## Janus SnSSe [P3m1]
rVV10 results
volumetric mass density: 5.029 g cm⁻³
mean distance to the closest neighbouring atom: 2.691 angstrom
lattice constant a: 3.837 angstrom
c-axis lattice parameter: 5.950 angstrom
average distance from the Sn site to its 6 nearest neighbors: 2.705 angstrom

## In7P6As [Imm2]
PET-OMat-S (machine-learned potential) results
formation enthalpy: -0.23 eV per atom

## Hf2TiN2O [I4/mmm]
PET-OMat-S (machine-learned potential) results
mean atomic volume: 11.1 Å³ per atom

## LiCoSn4 [I4/mcm]
GGA-PBE results
max. atomic spin moment ms: 0.000 μ_B

## Sr2PdHgO4 [P4/mmm]
LDA results
formation enthalpy: -1.85 eV per atom

## HfWN2 [P-6m2]
r²SCAN results
N(E) within ~0.2 eV of EF: 0.132 states/eV per atom

## Fe3Pt5 [Pm]
EAM (force field) results
K0: 219 GPa

## GaBCO, nanosheet
r²SCAN results
remark: doubtful
electron affinity (EA): 4.64 eV

## CoNi2Si6 [P-3m1], -2.4% axial strain in the [0001] direction
GGA-PBEsol results
remark: doubtful
strain energy: 7.588 meV/atom

## ordered WS0.25Se1.75 [P3m1], (0001) biaxial strain, ε = -2.4%
PBE0@PBE results
computed electronic band gap: 1.86 eV

## TiNbRu2 [Pmma], (001) biaxial strain, ε = +2%
GGA-PBE results
longest Ru–X distance (X = first-shell neighbor): 3.141 angstrom
strain component in the direction normal to (001): -2.013 %

## CSi3 [R-3m]
r²SCAN results
remark: doubtful: differences from other cells or methods may come from unequal k-meshes, smearings or other settings
lowest Γ-point phonon frequency excluding acoustic modes (imaginary reported as negative): -120.9 1/cm